Q: What does DD-r2SCAN give for oxygen substituting for nitrogen adjacent to an oxygen interstitial defect in beta-Si₃N₄ (in its lowest form at each charge) (remark: not checked against measurements)?
A: The lowest principal value of the elastic dipole (positive if it expands the crystal) (charge -3, Fermi level at the valence band top) is -1.3 eV, the middle principal value of the elastic dipole (positive if it expands the crystal) (charge -3, Fermi level at the valence band top) is 5.2 eV and the highest principal value of the elastic dipole (positive if it expands the crystal) (charge -3, Fermi level at the valence band top) is 22.1 eV.

Q: What does LAK on r2SCAN geometries give for an In atom (neighbours O at 2.07, 2.10, 2.18, 2.20 and 2.21 Å; nearest metal Zn at 2.98 Å; 4.49 Å from the defect) at an O vacancy (charge +1; the missing O was bonded to 1 In, 1 Ga and 2 Zn; nearest metals Ga at 1.8 Å, Zn at 1.9 Å, In at 2.5 Å, Zn at 2.8 Å and Ga at 3.6 Å) in melt-quenched amorphous InGaZnO₄ (quench rate 3 K/ps) (remark: not checked against measurements; a learned potential made the glass; it may ionize in a larger cell; the isotropic part lacks core polarization; this form is never the stable one in HSE06)?
A: The isotropic ¹¹⁵In hyperfine coupling is 137 MHz, the principal ¹¹⁵In hyperfine value (smallest in size) is 134 MHz, the principal ¹¹⁵In hyperfine value (middle in size) is 134 MHz and the principal ¹¹⁵In hyperfine value (largest in size) is 143 MHz.

Q: What does r2SCAN + dilute-defect thermodynamics give for a silicon vacancy in tungsten silicide (WSi₂) (space group I4/mmm, tetragonal) (remark: not checked against measurements; may not be converged with the cell's size)?
A: The effective formation energy at low temperature (stoichiometric crystal) is 2.06 eV.

Q: What does RPBE-D3(0) on r2SCAN+rVV10 geometries give for a lone Ne atom on a single substrate-free layer of pristine 2D h-BN (remark: r2SCAN+rVV10 missed its lab check on the few such cases measured)?
A: The adsorption energy (in its physisorption well, negative if bound) is -0.034 eV.

Task: estimate the r2SCAN+rVV10//rev-vdW-DF2 result for the reaction Mo(CH2CHCH2)Cp(CO)2* → Mo(CH2CHCH2)Cp(CO)* + CO* on Mo(110) (remark: this method puts whole depositions too far uphill).
Answer: reaction energy (each species adsorbed separately) -0.06 eV

Task: estimate the r2SCAN ΔSCF on r2SCAN+rVV10 geometries result for a Cl atom (in Cl2Ge; bonded to Ge, and to Si of the surface; one of 2 alike) of reacted GeCl4 (split into Cl2Ge (on Si) and 2 × Cl (on Si)) on bare Si(100) in the p(2×2) buckled-dimer reconstruction (coverage 0.85 per nm²) (remark: its lab check passed, but had no case like this; other products may be lower).
Answer: core-level Cl 2p3/2 binding energy (from the vacuum level of the adsorbate-free surface, calibrated to one measured line) 204.56 eV

Q: What does r2SCAN+rVV10 give for Ba-substituted polar orthorhombic ZrO₂ with Ba on 3.12% of cation sites and 1.56% of the O sites vacant to compensate it ((001) film at +1% biaxial strain, one quasi-random Zr31BaO63 cell, uniform polarization reversal through the tetragonal structure) (remark: the tetragonal structure is no minimum here, so the path may pass by others)?
A: The volume per cation site (at the transition state) is 34.87 Å³ and the calculated band gap (at the transition state) is 4.2 eV.

Q: What does r2SCAN+rVV10 give for the reaction [CH3S]* + MoO2Cl2 → Cl* + [CH3S]MoO2Cl at a full inhibitor layer of methanethiol (bound by MeSH + OH* → CH3S* + H2O; 4.5 per nm²) on a-Al₂O₃ (7.2 OH/nm²) (1.11 nm² cell) (remark: an unconfirmed saddle; one patch of a glass that a learned potential made; the slab has a lower form)?
A: The reacting Mo-S distance at the transition state is 2.39 Å, the reacting Cl-Al distance at the transition state is 2.31 Å, the reacting Mo-Cl distance at the transition state is 2.65 Å and the reacting S-Al distance at the transition state is 2.87 Å.

Q: What does ωB97M-V//r2SCAN+rVV10 give for the reaction O-H* + O-Si(nPr)(OMe)2* → (O)2Si(nPr)(OMe)* + MeOH (later ligand exchange; following O-H* + Si(nPr)(OMe)3 → O-Si(nPr)(OMe)2* + MeOH; the grafted Si is bonded to one O of the surface) on a-SiO₂ with 4.1 OH/nm² (1.45 nm² cell) (remark: not checked against measurements; one patch of a glass that a learned potential made)?
A: The reaction energy (to the separated products) is 0.69 eV, the reaction energy (to the adsorbed products, before desorption) is 0.36 eV and the desorption energy of the gaseous product is 0.33 eV.

Q: What does r2SCAN + transition-state theory with r2SCAN vibrations give for the Au vacancy on Al-terminated fluorite AuAl2(111) (ideal cut, lowest-energy termination) (remark: this method missed its lab check on pure metals' adatoms; its lowest form is Al vacancy plus Al on Au's site; a lower path may exist; this ideal face wouldn't be stable in equilibrium)?
A: The log10 of the defect's own diffusion coefficient in cm²/s at 300 °C is -13.6, the log10 of the surface mass-transport diffusivity δD in cm³/s at 100 °C (stoichiometric crystal) is -41.8, the log10 of the surface mass-transport diffusivity δD in cm³/s at 300 °C (stoichiometric crystal) is -29.5 and the log10 of the surface mass-transport diffusivity δD in cm³/s at 400 °C (stoichiometric crystal) is -26.1.

Q: What does transition-state theory on optB88-vdW//r2SCAN+rVV10 give for bis(ethylcyclopentadienyl)ruthenium adsorbed on a full inhibitor layer of benzotriazole (bound by benzotriazole → C6H4N3* + ½ H2; 4.7 per nm²), less one molecule per cell, on clean (111) facet of Cu (1.48 nm² cell) (remark: not checked against measurements; with estimated vibrations)?
A: The Arrhenius activation energy of molecular desorption (250 °C) is 0.67 eV, the log10 of the rate constant of molecular desorption in s⁻¹ (150 °C) is 10.3, the log10 of the rate constant of molecular desorption in s⁻¹ (250 °C) is 11.8 and the log10 of the rate constant of molecular desorption in s⁻¹ (350 °C) is 12.8.

Q: What does HSE give for interstitial lithium diffusion in wurtzite GaN (space group P6₃mc, hexagonal) (path: the lowest for long-range travel along one line, charge +1) (remark: not checked against measurements)?
A: The lowest principal value of the saddle's elastic dipole less the ground state's orientation average (positive if it expands the crystal) is -2.4 eV, the middle principal value of the saddle's elastic dipole less the ground state's orientation average (positive if it expands the crystal) is 4.0 eV and the highest principal value of the saddle's elastic dipole less the ground state's orientation average (positive if it expands the crystal) is 4.0 eV.

Q: What does B2GP-PLYP-D3(BJ)//ωB97X-D3(BJ) give for the gas-phase dissociative ionization e⁻ + SiCl3(StBu) → SiCl3⁺ + StBu + 2 e⁻ (remark: not checked against measurements)?
A: The thermochemical threshold energy at 0 K is 11.55 eV.

Task: estimate the rev-vdW-DF2//r2SCAN+rVV10 result for the reaction Zr* + 4 F* + Si(CH3)3(OCH3)(g) → ZrF3(OCH3)(g) + SiF(CH3)3(g) at the added Zr atom (originally bonded to 6 F) on β-ZrF₄(100) with one added ZrF₄ unit (1.54 nm² cell) (remark: r2SCAN+rVV10 missed its lab check on which materials etch).
Answer: overall reaction energy per atom removed 1.18 eV

Q: What does LAK give for CaNiGeH (space group P4/nmm, tetragonal) (r2SCAN structure)?
A: The mean Fermi velocity is 5.85 ×10⁵ m/s.

Q: What does ωB97X-D3(BJ) give for gaseous Mo(CO)4(PH3)⁻ (doublet, anion of: tetracarbonyl(phosphine)molybdenum)?
A: The highest Hirshfeld spin population on one carbonyl ligand is 0.23 and the Hirshfeld spin population on the phosphine ligand is 0.10.

Q: What does r²SCAN give for indium substituting for scandium in Al₃Sc intermetallic (space group Pm-3m, cubic) (rich limits set by the pure elements or spontaneous vacancies, ignoring other compounds) (remark: not checked against measurements)?
A: The solution energy (Al-rich, In from bulk In) is 1.72 eV and the solution energy (Sc-rich, In from bulk In) is 3.69 eV.

Q: What does ωB97M-V/SMD//B3LYP-D4 with 12 explicit outer waters give for the loss of H⁺ from [Ru(C₄H₅O₆)(H₂O)₄]²⁺ to form [Ru(C₄H₄O₆)(H₂O)₄]⁺ in aqueous solution (ligand, in any protonation state: L-tartrate) (remark: this method missed its lab check; the method's mean absolute error on like measurements is 1.6 log units)?
A: The pKa at 25 °C is -1.4 and the standard Gibbs energy of reaction at 25 °C is -7.8 kJ/mol.

Q: What does HSE06//r2SCAN+rVV10 give for the reaction HCl(g) → HCl(surface, split or whole) on initially bare bixbyite Y₂O₃(111) surface at an adsorbed HCl coverage of 3.1 nm⁻² (1.94 nm² cell) (remark: not checked against measurements; a rebuilt layer, which a real surface needn't reach)?
A: The mean reaction energy (from zero up to this coverage) is -2.57 eV and the mean reaction energy (from 1.5 per nm² up to this coverage) is -2.03 eV.

Task: estimate the r2SCAN-D4/SMD//B3LYP-D4 result for the reaction [Ga(OH)₃–OSi(OH)₃]⁻(aq) + HCl(aq) (Ga–O cleavage, Ga silicate cluster model) (3 further explicit waters, etchant at 1 mol/L, its parts already together, a path on which the metal first binds the new group) (remark: this method missed its lab check; the vibrations don't confirm a saddle; includes the metal's uptake of water; the metal may hold too few waters; forms with a further bridge, which can be much lower, were left out).
Answer: Gibbs energy of the first transition state relative to the separated reactants (Ga-Cl forms, 25 °C) -19.7 kJ/mol

Task: estimate the r²SCAN result for an O atom (bonded to 2 In, 1 Ga and 1 Zn; 3.26 Å from the defect) at interstitial H (charge -1; as a hydroxyl; nearest metals Zn at 2.5 Å, Ga at 2.5 Å, In at 2.8 Å, Zn at 2.8 Å and In at 3.0 Å) in amorphous InGaZnO_x (In/Ga/Zn molar ratio 2/2/1) (remark: not checked against measurements; a learned potential made the glass; metals trap two of the electrons, and in HSE06 such forms are almost never as stable as charge +1; without the cell's charged background, about 0.2 eV higher per unit of positive charge; with the core hole its sign may differ).
Answer: initial-state O 1s binding-energy shift (relative to its element's mean in the defect-free film) -0.47 eV and initial-state O 1s binding-energy shift (relative to the same atom without the defect) -0.34 eV

Q: What does HSE give for P21/c monoclinic HfO₂ with cation-site Sc (12.5%) and anion-site F (6.25%) (stress-free, one quasi-random Hf28Sc4O60F4 cell) (remark: not checked against measurements)?
A: The mean optical permittivity is 4.14.

Task: estimate the rev-vdW-DF2 result for solid Zr(C5H5)2(CH3Se)2 (CH3Se has SMILES C[Se-]) (molecular crystal, space group P41212, 4 formula units per primitive cell, hypothetical packing copied from the Hf analogue) (remark: this method missed its lab check on differences between like compounds; this functional's sublimation energies depend on the pseudopotentials).
Answer: static sublimation energy (no vibrations) 126.7 kJ/mol, sublimation enthalpy at 298 K (estimated as the static energy minus 2RT) 121.7 kJ/mol, energy to separate the crystal into unrelaxed molecules 130.1 kJ/mol and energy change of a free molecule on relaxing from its shape in the crystal -3.4 kJ/mol

Q: What does r2SCAN+rVV10 give for a parallel bilayer of H-MoTe2 midway between AbA BcB and AbA CaC stacking (under a vertical pressure of 4 GPa, sites lettered from the bottom, anions in capitals) (remark: not checked against measurements)?
A: The energy (enthalpy) relative to AbA BcB stacking is 52.56 meV per unit cell and the interlayer spacing between the facing atomic planes is 3.257 Å.

Task: estimate the GGA-PBEsol result for polar orthorhombic (Pca21) Hf0.5Zr0.5O2 with Sc on 12.5% of the cation sites and compensating vacancies on 3.12% of the O sites ((001) film at 0% biaxial strain, one quasi-random Hf14Zr14Sc4O62 cell) (remark: not checked against measurements).
Answer: lattice constant a 5.209 Å, lattice constant b 5.038 Å and lattice constant c 5.076 Å

Task: estimate the transition-state theory with Eckart tunneling on PW6B95-D3(BJ)//ωB97X-D3(BJ) result for the gas-phase ligand-exchange reaction IrF₆ + Zn(C₂H₅)₂ → Ir(C₂H₅)F₅ + Zn(C₂H₅)F (remark: not checked against measurements; in ωB97M-V at 300 °C it's limited by collisions, so only an upper bound; one step's saddle wasn't found in DFT; overstated, as the saddle lies below the reactants; the pair may be trapped as a complex; strong spin-orbit coupling is left out).
Answer: log10 of the rate constant in cm³ molecule⁻¹ s⁻¹ (100 °C, high-pressure limit) -9.6, log10 of the rate constant in cm³ molecule⁻¹ s⁻¹ (200 °C, high-pressure limit) -9.6, log10 of the rate constant in cm³ molecule⁻¹ s⁻¹ (300 °C, high-pressure limit) -9.5 and log10 of the rate constant in cm³ molecule⁻¹ s⁻¹ (400 °C, high-pressure limit) -9.5

Q: What does non-spin-polarized r2SCAN+rVV10//rev-vdW-DF2 give for *Ru(C₂H₅) → *Ru + *C₂H₅ on Ru(0001) (remark: the same calculation in rev-vdW-DF2 missed its lab check; these minima needn't be the lowest)?
A: The forward barrier from the local minimum just before the transition state is 0.325 eV and the reverse barrier from the local minimum just after the transition state is 0.080 eV.

Task: estimate the GGA-PBEsol result for Rh (space group Fm-3m) (under a constant hydrostatic pressure of 4 GPa, in shear on (111) along [11-2], other stresses relaxed, stress and strain counted from the hydrostatic state) (remark: not checked against measurements).
Answer: ideal shear strength (first peak of the true stress) 14.5 GPa and engineering shear strain at the peak stress 15.7 %

Task: estimate the HSE result for carbon substituting for oxygen adjacent to fluorine substituting for oxygen in baddeleyite-type HfO₂ (charge +2, spin 1/2, on the O site with 3 Hf at a mean 2.08 Å and the O site with 3 Hf at a mean 2.08 Å, about C1 symmetry, nucleus: O with 3 Hf at 2.05 to 2.13 Å, 2.77 Å from the atom with the most spin).
Answer: principal ¹⁷O hyperfine value (smallest in size) -2.61 MHz, principal ¹⁷O hyperfine value (middle in size) -3.00 MHz, principal ¹⁷O hyperfine value (largest in size) -13.2 MHz and core-polarization part of the isotropic ¹⁷O hyperfine coupling 2.68 MHz

Q: What does PBE0-D3(BJ) give for gaseous Ga(OH)2?
A: The dipole moment is 2.90 D, the HOMO energy is -6.47 eV, the calculated HOMO-LUMO gap is 3.18 eV, the zero-point energy is 69.0 kJ/mol, the standard entropy at 298 K is 292 J/(mol K) and the harmonic wavenumber of the strongest infrared band is 670 cm-1.

Q: What does r2SCAN-D4//ωB97X-D3(BJ) give for the gas-phase reaction HfCpCl3 + SiF(OH)(OSiH3)2 → Hf(OSiF(OSiH3)2)CpCl2 + HCl (second reactant: a molecular model of a silanol beside a fluoride; surface modeled: silica) (remark: not checked against measurements; the saddle lies below the separated products)?
A: The activation enthalpy at 298 K (from separated reactants, singlet path) is -10.2 kJ/mol.

Task: estimate the r2SCAN with semicore states result for an O atom (bonded to 3 In and 1 Ga at 1.90 to 2.30 Å) in a-InGaO (In:Ga = 3:1) (defect-free, quenched sample 2) (remark: such values missed their lab check; a learned potential made the glass; the sign means little, as η is near 1).
Answer: quadrupole coupling C_Q of ¹⁷O -2.01 MHz